First-principles data

According to HSE06+D3(BJ), Nb3MoS8 (R3m) has a density of electronic states g(E) within roughly 0.4 eV on either side of the Fermi level of 0.441 states/eV per atom and a highest zone-center phonon frequency of the computed cell of 421.6 cm-1.
At the HISS level, Ba<sub>2</sub>NiPt<sub>2</sub> (P-3m1) shows a density of electronic states g(E) within roughly 0.4 eV on either side of the Fermi level of 0.572 states/eV per atom, a G<sub>VRH</sub> of 13.01 GPa, an aggregate Young's modulus Y (VRH) of 33.86 GPa, a C<sub>11</sub> of 102.5 GPa, a C<sub>12</sub> of 27.34 GPa and a C<sub>13</sub> of 4.64 GPa.
At the PBEsol level, Sn<sub>3</sub>GeC<sub>2</sub> (I-4m2) shows a density of electronic states g(E) within roughly 0.4 eV on either side of the Fermi level of 0.144 states/eV per atom and a highest zone-center phonon frequency of the computed cell of 548.4 cm-1.
At the r²SCAN+D3(BJ) level, ZnHgAl (P4/nmm) (remark: doubtful) shows a density of electronic states g(E) within roughly 0.4 eV on either side of the Fermi level of 0.279 states/eV per atom.
According to SCAN, CrHfAs<sub>2</sub> (P-3m1) has a density of electronic states g(E) within roughly 0.4 eV on either side of the Fermi level of 0.409 states/eV per atom and a highest spin moment of any atom of 3.244 Bohr magnetons.
According to mBEEF, ZnHg<sub>5</sub>Te<sub>6</sub> (I222) has a density of electronic states g(E) within roughly 0.4 eV on either side of the Fermi level of 0.074 states/eV per atom.
According to PBEsol, B3P2Bi (P3m1) has a density of electronic states g(E) within roughly 0.4 eV on either side of the Fermi level of 0.099 states/eV per atom.
According to PBEsol, Y<sub>3</sub>Zn<sub>2</sub>Ga (C2/m) has a density of electronic states g(E) within roughly 0.4 eV on either side of the Fermi level of 0.792 states/eV per atom.
At the r²SCAN level, Ta<sub>5</sub>V (P4/mmm) shows a density of electronic states g(E) within roughly 0.4 eV on either side of the Fermi level of 1.339 states/eV per atom.
At the HSE06 level, YLuZrP<sub>3</sub> (Cmcm) shows a density of electronic states g(E) within roughly 0.4 eV on either side of the Fermi level of 0.220 states/eV per atom, a highest zone-center phonon frequency of the computed cell of 338.5 cm-1 and an excess enthalpy over a mechanical mixture of I4/mmm Y<sub>2</sub>ZrP<sub>3</sub> and I4/mmm Lu<sub>2</sub>ZrP<sub>3</sub> of 2.386 meV/atom.
According to HSE06, HfZr<sub>3</sub>Ag<sub>8</sub> (Immm) (cell parameters taken from HfZr<sub>3</sub>Pd<sub>8</sub>) has a density of electronic states g(E) within roughly 0.4 eV on either side of the Fermi level of 0.324 states/eV per atom.
According to LDA, MgCd<sub>2</sub>TeSe<sub>2</sub> (C2/m) has a density of electronic states g(E) within roughly 0.4 eV on either side of the Fermi level of 0.239 states/eV per atom.
According to LAK, CdHgSnGeAs4 (I-4) has a density of electronic states g(E) within roughly 0.4 eV on either side of the Fermi level of 0.098 states/eV per atom.
According to HSE06, LaGa<sub>2</sub>Al<sub>2</sub> (Fmmm) has a density of electronic states g(E) within roughly 0.4 eV on either side of the Fermi level of 0.385 states/eV per atom.
According to HSE06, Mn2Ru4Al3In3 (I4/mmm) has a density of electronic states g(E) within roughly 0.4 eV on either side of the Fermi level of 0.282 states/eV per atom, a spin polarization near E<sub>F</sub> of -27.86 % and a highest spin moment of any atom of 4.313 Bohr magnetons.
At the SOGGA level, TaVCu6Zn4 (I4/mmm) (at 5 GPa) shows a density of electronic states g(E) within roughly 0.4 eV on either side of the Fermi level of 0.475 states/eV per atom.